According to r2SCAN on r2SCAN+rVV10 geometries, a Si atom (in H4NSi; bonded to 2 H and N, and to O of the surface) of the adsorbed product of the step O-SiH2(NEt2)* + NH3 → O-SiH2(NH2)* + HNEt2 (earlier: SiH2(NEt2)2 binds at O-H and loses NEt2 as HNEt2) on (101)-oriented α-cristobalite SiO2 with a single-silanol surface concentration of 4.9 × 10¹⁴ cm⁻² (θ = 0.61 nm⁻²) (remark: the product may have lower forms) has a Bader effective charge of silicon in the ground state of 2.91 e, a Si Bader charge (core-hole state, incl. hole charge) of 2.58 e and an increase in the adsorbate's Bader electron population with the core hole (an overestimate of the charge transfer) of 0.23.

At the r2SCAN on r2SCAN+rVV10 geometries level, a surface Si atom (bonded to Cl and 3 Si; 1.9 Å below the adsorbate-free surface's top heavy atom; one of 2 alike) beside reacted GaEt3 (split into C4H10ClGa (with Cl from the slab, with no bond to the surface) and C2H5 (on Si)) on (2×1)-reconstructed Si(100) surface with each dimer atom capped by one Cl (θ = 0.85 nm⁻²) (remark: other products may be lower) shows a Bader effective charge of silicon in the ground state of 0.67 e and a Si Bader charge (core-hole state, incl. hole charge) of -0.50 e.

According to r2SCAN, the N_i–N_C complex in 4H-SiC (P63mc) (4H polytype, charge 0, on the C site with 4 Si at 1.88 to 1.90 Å, atom: Si with 1 N at 1.69 Å and 3 C at 1.85 to 1.88 Å, 1.7 Å from the defect) has a ground-state partial charge on silicon from Bader analysis of 2.83 e and a change in Si Bader charge relative to the perfect crystal of 0.10 e.

According to r2SCAN on r2SCAN+rVV10 geometries, a Si atom (in SiH2; bonded to 2 H, and to 2 N of the surface) of the adsorbed product of the step N-H* + N-SiH3* → (N)2SiH2* + H2 (earlier: SiH3(NiPr2) binds at N-H and loses NiPr2 as HNiPr2) on NH2/NH-terminated β-Si3N4(0001) with 6.0 NH2 nm⁻² and 6.0 NH nm⁻² (θ = 0.67 nm⁻²) (remark: the product may have lower forms) has a Bader effective charge of silicon in the ground state of 2.86 e, a Si Bader charge (core-hole state, incl. hole charge) of 2.42 e and an increase in the adsorbate's Bader electron population with the core hole (an overestimate of the charge transfer) of 0.66.